Calculated properties

With HSE, we obtain for a Sn atom occupying a Bi lattice site in La$_{2}$AsBi (R$\bar{3}$m) (1 out of 7) a substitution energy of 1.46 eV.
Calculations on a Ti atom occupying a Nb lattice site in NbWCo$_{4}$ (P$\bar{3}$m1) (1 out of 6) with HSE (remark: doubtful: it includes the strain energy of another functional's geometry) yield a substitution energy of -0.31 eV.
Calculations on a Br atom occupying an O lattice site (site 1 of 7) in Ba$_{3}$V$_{4}$O$_{13}$ (C2/c) (1 out of 26) with MS-B86bl (remark: doubtful: it includes the strain energy of another functional's geometry) yield a substitution energy of 3.77 eV.
With GGA-PBEsol, we obtain for Zn substituting for Cu in La2AuCu2 (P4/mbm) (1 in 12) a substitution energy of -0.09 eV.
With HSE, we obtain for a Sn atom occupying an Al lattice site in GaAlNP (P$\bar{4}$m2) (1 out of 8) a substitution energy of 2.52 eV.
Calculations on an In atom occupying a Zn lattice site in LaAuZnAs$_{2}$ (P3m1) (1 out of 9) with r²SCAN yield a substitution energy of 0.60 eV.
Calculations on Ni substituting for Pt in Ti3Pt (Pm-3n) (1 in 8) with HSE yield a substitution energy of 2.39 eV.
With r²SCAN, we obtain for Sb substituting for Si (site 2 of 2) in Pd2Si (P31m) (1 in 9) a substitution energy of 0.68 eV.
Calculations on a Cl atom occupying an O lattice site (site 1 of 6) in CdHg$_{2}$SeO$_{6}$ (P$\bar{1}$) (1 out of 24) with r²SCAN+D3(BJ)-ATM (remark: doubtful: it includes the strain energy of another functional's geometry) yield a substitution energy of 1.71 eV.
With vdW-DF-cx, we obtain for a Pb atom occupying a Bi lattice site (site 2 of 2) in SrBiO$_{3}$ (C2/c) (1 out of 8) (remark: doubtful: it includes the strain energy of another functional's geometry) a substitution energy of 0.67 eV.
Calculations on a Bi atom occupying a Mg lattice site in cubic magnesium peroxide (1 out of 16) with PET-OMat-S (machine-learned potential) yield a substitution energy of 4.61 eV.
Calculations on a Se atom occupying a Te lattice site (site 3 of 4) in Cd$_{5}$ZnTe$_{6}$ (R3) (1 out of 12) with r²SCAN yield a substitution energy of -0.36 eV.
Calculations on an As atom occupying a S lattice site (5-fold site) in Ba$_{2}$SiO$_{2}$S$_{2}$ (P2$_{1}$/m) (1 out of 8) with r²SCAN yield a substitution energy of 3.12 eV.
With SevenNet-l3i5 (machine-learned potential), we obtain for Se substituting for O in Ba2LaTaO6 (R-3) (1 in 18) a substitution energy of 3.39 eV.
Calculations on a Mn atom occupying an Al lattice site in B2 cobalt aluminide (1 out of 16) with r²SCAN yield a substitution energy of 0.82 eV.
With r²SCAN+rVV10, we obtain for Bi substituting for Sn in SnGeSe3 (P-31m) (1 in 6) a substitution energy of -0.18 eV.